[PBEsol] Fe2CoNi3(100) [Cmmm], 3.5 Å thin film: density of states N(E) averaged over approximately E_F ± 0.2 eV = 1.050 states/eV per atom, spin polarization P close to the Fermi level = -57.22 %, maximum local spin moment = 2.884 μB
[PBEsol] Ru4Ir [R-3m]: density of states N(E) averaged over approximately E_F ± 0.2 eV = 0.982 states/eV per atom
[vdW-DF3-opt2] Au3Sn4(100) [C2/m], 3.8 Å thin film: density of states N(E) averaged over approximately E_F ± 0.2 eV = 0.648 states/eV per atom
[r2SCAN] Ti5TaN6(010) [C2/m], 9.0 Å thin film: density of states N(E) averaged over approximately E_F ± 0.2 eV = 0.384 states/eV per atom
[r²SCAN+rVV10] Hf3Cu(110) [P4/mmm], 4.4 Å thin film: density of states N(E) averaged over approximately E_F ± 0.2 eV = 0.852 states/eV per atom
[PBEsol] NiAu2Zn3, (101) surface slab, slab thickness of about 9 Å, indexed in the ordered cell, Au atoms nearest the surface replaced with Ag: density of states N(E) averaged over approximately E_F ± 0.2 eV = 0.347 states/eV per atom
[optB88-vdW] V4W3(101) [I4/mmm], 9.1 Å thin film: density of states N(E) averaged over approximately E_F ± 0.2 eV = 1.067 states/eV per atom
[PBEsol] Rh3Ga(111) [Pm-3m], 8.8 Å thin film: density of states N(E) averaged over approximately E_F ± 0.2 eV = 1.232 states/eV per atom